Computed values

According to r²SCAN-D4//PBE0-D3(BJ), the gas-phase reaction In(OEt)3 → In(OH)(OEt)2 + C2H4 (remark: not checked against measurements) has a ΔH_298K for the reaction of 60.8 kJ mol⁻¹.
According to CCSD(T)//ωB97X-D3(BJ), ligand exchange between HfCl4 and SiH3N(CH3)2 to give Hf(N(CH3)2)Cl3 and SiH3Cl in the gas phase (remark: not checked against measurements) has a 298 K reaction enthalpy of 19.0 kJ mol⁻¹.
According to r²SCAN+rVV10//PBE0-D3(BJ), the gas-phase reaction Rh(cod)Cp → Rh(cyclo[CH2CH2CHCHCH2CHCHCH]) + CpH (cod: 1,5-cyclooctadiene) (remark: not checked against measurements; a ground state's spin is unsure) has a ΔH_298K of reaction of 388.7 kJ mol⁻¹.
According to ωB97M-V//PBE0-D3(BJ), the gas-phase reaction TiCl4 + SiH4 → TiHCl3 + SiH3Cl (remark: not checked against measurements) has a ΔH_298K for the reaction of 77.1 kJ mol⁻¹, a Gibbs free energy change of the reaction at 298 K and 1 bar of 68 kJ mol⁻¹, a Gibbs free energy change of the reaction at 500 K and 1 bar of 61 kJ mol⁻¹ and a Gibbs free energy change of the reaction at 700 K and 1 bar of 55 kJ mol⁻¹.
According to PW6B95-D3(BJ)//ωB97X-D3(BJ), the gas-phase reaction Si(OCH3)3(CH2CH2CH3) + B(OH)(OSiH3)2 → Si(OCH3)2(CH2CH2CH3)(OB(OSiH3)2) + CH3OH (second reactant: a molecular model of boron's hydroxyl; surface modeled: silica) (remark: not checked against measurements) has a 298 K reaction enthalpy of -10.2 kJ mol⁻¹.
At the PBE0-D3(BJ) level, the gas-phase reaction MoOI2 → MoI2 + O (remark: not checked against measurements) shows a ΔH_298K of reaction of 618.9 kJ mol⁻¹ and a ΔS at 298 K and 1 bar of 139 J/(mol K).
At the rev-vdW-DF2//PBE0-D3(BJ) level, the gas-phase reaction Si(CH3)3(N(C(CH3)(NCH(CH3)2))(CH(CH3)2)) → Si(CH3)3(N(C(CH3)(N))(CH(CH3)2)) + CH3CHCH3 (remark: not checked against measurements) shows a ΔH_298K of reaction of 308.1 kJ mol⁻¹.
At the ωB97M-V//PBE0-D3(BJ) level, the gas-phase reaction B(OEt)3 + HF → BF(OEt)2 + EtOH (remark: not checked against measurements) shows a ΔH_298K for the reaction of -11.1 kJ mol⁻¹, a Gibbs free energy change of the reaction at 298 K and 1 bar of -25 kJ mol⁻¹, a Gibbs free energy change of the reaction at 500 K and 1 bar of -36 kJ mol⁻¹ and a Gibbs free energy change of the reaction at 700 K and 1 bar of -46 kJ mol⁻¹.
At the PBE0-D3(BJ) level, the gas-phase reaction MoOF → MoF + O (remark: not checked against measurements) shows a ΔH_298K of reaction of 605.8 kJ mol⁻¹ and a ΔS at 298 K and 1 bar of 120 J/(mol K).
According to r²SCAN-D4//ωB97X-D3(BJ), the gas-phase protolysis Si(CH3)3(N(CH3)2) + HI → SiI(CH3)2(N(CH3)2) + CH4 has a 298 K reaction enthalpy of -111.7 kJ mol⁻¹.
According to CCSD(T)//PBE0-D3(BJ), the gas-phase reaction Hf(NMe2)4 + H2S → Hf(NMe2)3(SH) + HNMe2 (remark: not checked against measurements) has a ΔH_298K for the reaction of -39.2 kJ mol⁻¹.
According to PBE0-D3(BJ), the gas-phase reaction AlMe2(NHiPr) → AlMe2(NH2) + propene (remark: not checked against measurements) has a ΔH_298K for the reaction of 73.0 kJ mol⁻¹ and a reaction entropy change at 298 K, 1 bar of 169 J/(mol K).
At the r²SCAN-D4//PBE0-D3(BJ) level, the gas-phase reaction MoCl4 + SiH4 → MoHCl3 + SiH3Cl (remark: not checked against measurements) shows a ΔH_298K for the reaction of 31.0 kJ mol⁻¹.
According to ωB97M-V//PBE0-D3(BJ), the gas-phase reaction GaH2(NiPr2) → GaH3 + iPrN=CMe2 (remark: not checked against measurements) has a ΔH_298K for the reaction of 115.5 kJ mol⁻¹, a Gibbs free energy change of the reaction at 298 K and 1 bar of 64 kJ mol⁻¹, a Gibbs free energy change of the reaction at 500 K and 1 bar of 29 kJ mol⁻¹ and a Gibbs free energy change of the reaction at 700 K and 1 bar of -5 kJ mol⁻¹.
According to ωB97M(2)//PBE0-D3(BJ), the gas-phase reaction SbH2(iPr) → SbH + C3H8 (remark: not checked against measurements) has a ΔH_298K for the reaction of 67.3 kJ mol⁻¹.
According to ωB97M(2)//PBE0-D3(BJ), the gas-phase reaction CH3CH(CH3)CHC(CH3)CH3 → CH3C(CH3)CHC(CH3)CH3 + H (remark: not checked against measurements) has a ΔH_298K of reaction of 360.4 kJ mol⁻¹.